Calculated properties

Crystal  Space group  System  Theory  Remark  Result
Ba2Ca3Si2N6  #12  (11-3) slab  r2SCAN  -  specific surface energy 0.8 J/m²
Ni5Pt4  #12  -  r2SCAN  the magnetic order is undecided  highest magnetic moment on any atom 1.06 Bohr magnetons; net magnetization 0.58 T; Fermi-level spin polarization magnitude 59 %; magnetic energy difference ΔE = E_other − E_FM (lowest-energy other order) 3 meV per magnetic atom
TlLa16Ir15O48  #2  -  r2SCANh  -  ΔH_f -2.3 eV/atom
Mg2Sn7As2Te8  #166  (0001) slab  r2SCAN  -  E_vac − E_F 6.3 eV
SrRuH8  #107  -  r2SCAN  -  ΔH_f -0.3 eV/atom
half-Heusler ZrNiGe  #216  (110) slab, no spin  r2SCAN+rVV10  -  specific surface energy 2.5 J/m²
CsCuZrTe3  #63  -  HSE06  -  calculated E_gap 0.3 eV
Zr3Nb8C7  #164  -  r2SCAN  -  crystal density 7.37 g/cm^3; ΔE vs. competing phases 7 meV/atom; cohesive energy per atom 7.49 eV/atom; DOS(E_F) 0.24 per eV per atom
Eu4MgC3P2  #62  -  r2SCAN  -  crystal density 6.17 g/cm^3; ΔE vs. competing phases 50 meV/atom; cohesive energy per atom 4.73 eV/atom; DOS(E_F) 0.21 per eV per atom
MoGa6Al7Sb6As7O  #1  -  HSE06  -  calculated E_gap 0.6 eV
B20 RuGe  P213  (110) surface  r2SCAN  -  specific surface energy 1.8 J/m²
ordered In0.5Al0.5Cl2  #19  -  HSE06  -  calculated min. direct gap 4.84 eV; calculated band gap in the presence of spin-orbit coupling 4.78 eV
Sc7IrBr12  #148  (11-20) slab  r2SCAN+rVV10  -  CO adsorption energy with the functional used in this calculation -0.65 eV; adsorbate bond length d(CO) 1.129 angstrom
B2 ScIr  -  (210) slab  r2SCAN  -  specific surface energy 2.4 J/m²
BeAl14SiC12  #8  -  SCAN  -  crystal density 3.00 g/cm^3
Na4BaSrO4  #164  -  r2SCAN  -  net spin moment 0.0 μB per atom
CaAgSnSbO6  #148  -  r2SCAN  -  net spin moment 0.0 μB per atom
Hf2ZrN  P63/mmc  -  r2SCAN  -  ΔH_f -1.0 eV/atom
NaSr4SnSe4  #82  -  r2SCAN  -  modulus of rigidity 23 GPa; Young's modulus (Y) 57 GPa
Li2Ir  #194  -  r2SCAN  -  ΔH_f -0.2 eV/atom
MgBe3SiN4  #11  H_i  r2SCAN  -  change in total magnetization of the cell upon insertion of one H atom 1 Bohr magnetons
Y4Rh3  I-43d  -  revTPSS  -  net spin moment 0.0 μB per atom
Ac2AsN  #11  -  r2SCAN  -  volume per atom 28 Å³/atom
NbMn  Pm-3m  (211) surface, no spin  r2SCAN  -  specific surface energy 3.2 J/m²